Calculated properties

formula & symmetry & method & remark & result & expt. \\
\hline
Bi$_{2}$Au$_{6}$Ba & Immm, no. 71 & r2SCAN+rVV10 & - & plasma frequency 4.10 eV; rms Fermi velocity 6.57 ×10⁵ m/s; resistivity times mean free path 20.7 ×10⁻¹⁶ Ω m²; lowest plasma frequency 3.30 eV; highest plasma frequency 4.90 eV; resistivity times mean free path along best axis 15.9 ×10⁻¹⁶ Ω m² & - \\
C$_{14}$H$_{26}$CoO$_{6}$ & P$\bar{1}$, no. 2 & HSE06 & - & theoretical band gap 3.9 eV & - \\
Fe$_{5}$CrP$_{6}$O$_{24}$ & R3, no. 146 & r2SCAN+U & - & gap slope with pressure 14.6 meV/GPa; theoretical gap slope with log volume -2.28 eV; theoretical least direct gap slope with log volume -2.27 eV; log moment slope with log volume 0.05; hydrostatic bulk modulus 156 GPa & - \\
CaF2 & P-62m & r²SCAN & - & theoretical least direct gap 7.86 eV & CaF2 (fluorite, Fm-3m): smallest direct gap 11.7 eV (single crystal, Γ15-Γ1 interband transition, above exciton peak, reflection spectra) \\
K2AgPbCl5 & Cmc21 & r2SCAN+rVV10 & - & volume 27 Å³ per atom & - \\
CdEu$_{2}$P$_{2}$ & Cmc2$_{1}$, no. 36 & r2SCAN+rVV10 & - & magnetisation 1.32 T; spin polarisation at Fermi level 100 % & - \\
Ba4Cu3ScO9 & Pm-3n & r²SCAN & metallic, and in good metals electrons carry most of the heat & bulk over shear modulus 1.96; longitudinal sound speed 5.80 km/s; transverse sound speed 3.19 km/s; mean sound speed 3.56 km/s; Debye temperature 432 K; minimum lattice thermal conductivity 1.1 W/(m K) & - \\
PdRbPS$_{4}$ & I4/mcm, no. 140 & HSE06 & - & theoretical least direct gap 2.75 eV; theoretical band gap with spin-orbit coupling 2.59 eV & - \\